We ran DFT-HSE06 on a neutral P vacancy (V_P) (site 5 of 5) in Nb5Ta3P8 [P1] (32-atom cell, μ_i = μ_i(pure element)) (remark: doubtful: it includes the strain energy of another functional's geometry) and found that its formation enthalpy is 4.78 eV.
When a (11-20) slab of Cu3Pt3Co [R3m] (t_film = 5.3 Å) is calculated with DFT-r2SCAN, the specific surface energy is 1.95 J/m^2.
When Sc6Sn2O [P-3m1] is calculated with OFR2, the N(E) within ~0.2 eV of E_F is 1.226 states/eV per atom.
We ran DFT-r2SCAN on Sc substituting for Y (next to 12 Cu, 1 Ga and 3 Y) in Y3Cu8Ga [Cm] (1 in 9) and found that its energy of substitution is -0.04 eV.
We ran DFT-HSE06 on a (010) slab of In2Cs2As2O [C2/m] (t_film = 10.8 Å) and found that its calculated lowest direct bandgap is 1.558 eV.
When the (001) surface of CsF2 [I4/mmm] (7.1 Å film) is calculated with vdW-DF3-opt1 (remark: doubtful: it includes the strain energy of another functional's geometry), the specific surface energy is 0.38 J/m^2.
When Y6AsSe5 [C2/m] is calculated with DFT-r2SCAN, the N(E) within ~0.4 eV of E_F is 0.420 states/eV per atom.
We ran r2SCAN-L on an As substitutional on Te (As_Te) (site 1 of 4) in Cd7MgTe8 [Fmm2] (1 in every 24 substituted) (remark: doubtful: it includes the strain energy of another functional's geometry) and found that its energy of substitution is 1.60 eV.
We ran DFT-PBEsol on In2Rh3Ti [P4/mmm] and found that its N(E) within ~0.4 eV of E_F is 0.566 states/eV per atom.
When a (100) slab of BiPd8Pt2 [C2/m] (t_film = 20.7 Å) is calculated with DFT-HSE06, the work function Φ is 5.17 eV.
When Ti6CN [P-31c] is calculated with r2SCAN+rVV10, the N(E) within ~0.4 eV of E_F is 0.835 states/eV per atom.
When Bi2Ag3CuO6 [Pc] is calculated with SevenNet-0 (machine-learned potential), the formation energy is -0.64 eV/atom.